r²SCAN predicts that In4BP5 [Cm] ((001) plane strained biaxially by -1%) has a maximum distance from In to its first-shell neighbors of 2.564 Å and a lattice strain Δd/d0 of the (001) planes of 0.767 %.
GGA-PBEsol predicts that AlGa2InSb4 [Cm] (external pressure of 1.5 GPa) has a maximum distance from In to its first-shell neighbors of 2.781 Å and a volume change of -2.852 %.